{"compound": "MgPdSr", "space_group": "#187", "system": "lattice parameters set to SrPdIn values", "method": "PBEsol", "electronic density of states near the Fermi level (within about 0.2 eV) [states/eV per atom]": 0.431, "Fermi velocity averaged over the Fermi surface [10⁵ m/s]": 6.403, "orientationally averaged unscreened plasma frequency [eV]": 4.667, "Drude ħω_p (ab-plane component) [eV]": 5.048, "c-axis Drude plasma frequency [eV]": 3.792, "⟨ρλ⟩ (orientational average) [10⁻¹⁶ Ω m²]": 16.74}
{"compound": "PdTi", "space_group": "#129", "system": "lattice parameters set to TiAg values", "method": "GAM", "electronic density of states near the Fermi level (within about 0.2 eV) [states/eV per atom]": 1.212, "Fermi velocity averaged over the Fermi surface [10⁵ m/s]": 2.234}
{"compound": "Al3LuPt2", "space_group": "#191", "method": "SOGGA", "electronic density of states near the Fermi level (within about 0.2 eV) [states/eV per atom]": 0.392, "orientationally averaged unscreened plasma frequency [eV]": 5.110, "Drude ħω_p (ab-plane component) [eV]": 4.737, "c-axis Drude plasma frequency [eV]": 5.783, "⟨ρλ⟩ (orientational average) [10⁻¹⁶ Ω m²]": 13.55, "bulk resistivity × MFP, basal plane [10⁻¹⁶ Ω m²]": 13.48}
{"compound": "GeSi4Sn3", "space_group": "#160", "system": "under biaxial strain of +1% in the (0001) plane", "method": "PBEsol", "electronic density of states near the Fermi level (within about 0.2 eV) [states/eV per atom]": 0.180, "total energy per atom referenced to zero strain [meV atom⁻¹]": 1.849, "average in-plane stress (σ_xx + σ_yy)/2 (tensile > 0) [GPa]": 1.187}